Simulation summary

1. Ti3Cu2O [P4132]: PET-OMat-S (machine-learned potential) bulk modulus B0 158 GPa
2. Hf4InGaN2 [#187]: PET-MAD-S 1.6 (machine-learned potential) bulk modulus B0 137 GPa
3. Be2HgZnSe4 [#8]: PET-OMat-S (machine-learned potential) bulk modulus B0 57 GPa
4. Sr2PbS3 [C2/c]: SevenNet-l3i5 (machine-learned potential) bulk modulus B0 50 GPa
5. Ca2PtP [Amm2]: SevenNet-l3i5 (machine-learned potential) bulk modulus B0 65 GPa
6. ordered LiBr0.5I0.5 [#122]: DFT-LDA bulk modulus B0 20 GPa
7. Hf4CuAg3Ge8 [I-42m]: PET-OMAD-S (machine-learned potential) bulk modulus B0 119 GPa
8. Fe2Co2Al [#166]: EAM (force field) bulk modulus B0 152 GPa
9. PtCuAl3 [P3m1]: EAM (force field) (remark: doubtful: it relaxed to a cell whose proportions differ from the given one's by over 8%) bulk modulus B0 87 GPa
10. ZnCdMnNbO6 [#1]: MACE-MPA-0 (machine-learned potential) bulk modulus B0 131 GPa
11. Zn3Si2GeP6 [#5]: GGA-PBEsol bulk modulus B0 90 GPa
12. LaYMo2N6 [#6]: PET-OMAD-S (machine-learned potential) bulk modulus B0 105 GPa